DFT results

formula  space group  functional  result
LaPtBi intermetallic  #186  r2SCAN+rVV10  plasma frequency ω$_{p}$ 0.87 eV; RMS Fermi velocity 2.58 ×10⁵ m/s; figure of merit ρ$_{0λ}$ 218 ×10⁻¹⁶ Ω m²; ħω_p,min 0.58 eV; Drude plasma energy (maximum over directions) 0.98 eV; electrical resistivity times electron mean free path (ρ·λ) for transport along the best axis 182 ×10⁻¹⁶ Ω m²
C$_{12}$H$_{9}$Cl$_{2}$N$_{3}$O$_{4}$  #2  r2SCAN+rVV10  energy separation ΔE to the next valence band 0.00 eV
ScHfMn4  F-43m  DFT-r2SCAN  d(log moment)/d(log volume) 1.36; bulk modulus 81.4 GPa
bismuth selenide (BiSe$_{2}$)  #12  DFT-HSE06  calculated smallest direct gap 1.61 eV; calculated band gap with SOC 0.98 eV; calculated minimum vertical band gap in the presence of SOC 1.11 eV
sodium silver manganese chloride (NaAgMnCl$_{6}$)  #5  r2SCAN+U+rVV10  formation energy from the elements -1.17 eV atom⁻¹
ordered IrSn$_{0.75}$Ge$_{0.25}$  #6  DFT-r2SCAN  imaginary part of the interband dielectric function at 0.5 eV 28; imaginary part of the interband dielectric function at 0.75 eV 22; imaginary part of the interband dielectric function at 1 eV 25; imaginary part of the interband dielectric function at 1.25 eV 23; imaginary part of the interband dielectric function at 1.5 eV 22; imaginary part of the interband dielectric function at 2 eV 17
SrCoGe2  R-3m  DFT-r2SCAN  calculated E$_{gap}$ 0.00 eV
barium lanthanum germanide (Ba$_{3}$La$_{2}$Ge$_{4}$)  #14  DFT-r2SCAN  EFG V$_{zz}$ (La) -8.30 ×10²¹ V/m²; La-site field-gradient asymmetry parameter 0.13; unsigned quadrupole coupling constant (QCC) of La 41.3 MHz; highest nuclear quadrupole resonance frequency of lanthanum 8.84 MHz